Computed values

Crystal & Case & Functional & Remark & Energy of the substitutional Al above the most stable state of Al there [eV] & Energy of the pair of substitutional Al and a vacancy on Cu sites above the most stable state of Al there [eV] \\
\hline
diffusion of Al in the plane of the coincidence interface of Cu(111) with Si-terminated 3C-SiC(111) & 13:9 supercell match, relative rotation 13.9°, with the strain (-1.4% and -1.4%) applied to SiC & DFT-PBEsol & the same calculation in r2SCAN missed its lab check; an idealized interface & 0.00 & 1.00 \\